{"formula": "reaction H2* → 2 H* on Si-terminated tetragonal MoSi2(112) precovered with 16.9 Si per nm²", "case": "slab cell with a surface area of 1.24 nm²", "xc": "rev-vdW-DF2", "remark": "not checked against measurements; the surface itself rearranges; the layer rearranges into a lower form than its reference; the layer has a lower arrangement that the search missed", "ΔE_rxn (species adsorbed separately) [eV]": -1.32}
{"formula": "the reaction RuCp(CO)2* → Ru(CO)2* + (Cp)* on Ru(0001)", "xc": "RPBE//rev-vdW-DF2", "remark": "this method puts whole depositions too far uphill", "ΔE_rxn (species adsorbed separately) [eV]": 0.38}
{"formula": "*Al(CH₂CHCH₂)I₂ → *Al(CH₂CHCH₂)I + *I on the Al/Rh-terminated RhAl(110) facet", "xc": "r2SCAN+rVV10//rev-vdW-DF2", "remark": "this method puts whole depositions too far uphill", "ΔE_rxn (species adsorbed separately) [eV]": -0.18}
{"formula": "surface reaction TiBr* → Ti* + Br* on the N/Ti-terminated TiN(100) surface", "xc": "optB88-vdW//rev-vdW-DF2", "remark": "this method puts whole depositions too far uphill", "ΔE_rxn (species adsorbed separately) [eV]": 0.97}
{"formula": "clean (1̄11)-oriented slab of monoclinic HfO₂", "case": "etch step F2(g) → F (on 1 Hf) + F (on 2 Hf) (F2 breaking its F-F bond), 1.31 nm² slab cell", "xc": "RPBE//r2SCAN+rVV10", "remark": "not checked against measurements; other bonds change too", "reaction energy from the separated reactants to the product [eV]": -2.48}
{"formula": "elementary step CHCHO* + * → CHCO* + H* on W(110)", "xc": "optB88-vdW//rev-vdW-DF2", "remark": "not checked against measurements", "ΔE_rxn (species adsorbed separately) [eV]": -0.54}
{"formula": "the reaction CHCHCHCHC* → CHCHCH* + CHC* on Al/Ir-terminated IrAl(110)", "xc": "rev-vdW-DF2", "remark": "not checked against measurements", "ΔE_rxn (species adsorbed separately) [eV]": -0.07}
{"formula": "the reaction AlH3I* → AlH2I* + H* on Al-terminated Al3Ti(110)", "xc": "RPBE//rev-vdW-DF2", "remark": "this method puts whole depositions too far uphill", "ΔE_rxn (species adsorbed separately) [eV]": -0.12}
{"formula": "*COH → *CO + *H on the Co/Si-terminated CoSi₂(110) facet", "xc": "optB88-vdW//rev-vdW-DF2", "remark": "not checked against measurements", "ΔE_rxn (species adsorbed separately) [eV]": -1.36}
{"formula": "otherwise clean AlN(101̄0) surface", "case": "reaction In(CH3)3(g) + NH2* → NH(In(CH3)2)* + CH4(g) (exchange with a surface group; the two bonds swap partners) at a surface Al atom, N-H at a neighbouring site, 1.23 nm² periodic surface cell", "xc": "ωB97M-V//r2SCAN+rVV10", "remark": "not checked against measurements; other bonds change too; the reference surface relaxed to a lower form; the surface rearranged as it relaxed", "reaction energy from separated reactants to separated products [eV]": -1.57, "reaction energy ΔE, separated reactants → adsorbed products (before desorption) [eV]": -1.89, "desorption energy of the gaseous product [eV]": 0.31}
{"formula": "the reaction iPr-dad* → CH3CH(CH2)NCHCHNCH(CH3)CH3* + H* on Ni-terminated δ-Ni2Si(100) (axes b < a < c)", "case": "iPr-dad: 1,4-diisopropyl-1,4-diazabutadiene", "xc": "rev-vdW-DF2", "remark": "not checked against measurements", "ΔE_rxn (species adsorbed separately) [eV]": 0.76}
{"formula": "reaction Ni(tmeda)* → Ni* + tmeda* on Al/Ni-terminated NiAl(110)", "case": "tmeda: tetramethylethylenediamine", "xc": "r2SCAN+rVV10//rev-vdW-DF2", "remark": "this method puts whole depositions too far uphill", "ΔE_rxn (species adsorbed separately) [eV]": 0.74}
{"formula": "clean Ge(001)-(2×1) surface", "case": "reaction Si (adatom) + Ge (top layer) → Si (top layer) + Ge (adatom) (an adatom's exchange into the top layer), in-plane supercell area 2.56 nm²", "xc": "RPBE//r2SCAN+rVV10", "remark": "not checked against measurements", "reaction energy [eV]": -0.20, "reaction energy to the product, at the best site found [eV]": -0.32}
{"formula": "*Mo(NH₂)Cl₃ → *Mo(HCl)(NH)Cl₂ on β-Mo₂N(001) (Mo/N termination)", "xc": "RPBE//rev-vdW-DF2", "remark": "this method puts whole depositions too far uphill", "ΔE_rxn (species adsorbed separately) [eV]": 2.22}
{"formula": "the reaction CH2C* → CHC* + H* on Rh(111)", "xc": "r2SCAN+rVV10//rev-vdW-DF2", "remark": "not checked against measurements; the slab's lower magnetic state isn't used", "ΔE_rxn (species adsorbed separately) [eV]": 0.25}
{"formula": "elementary step CH₃NC* + * → CH₂NC* + H* on Mo(110)", "xc": "r2SCAN+rVV10//rev-vdW-DF2", "remark": "not checked against measurements", "ΔE_rxn (species adsorbed separately) [eV]": -0.03}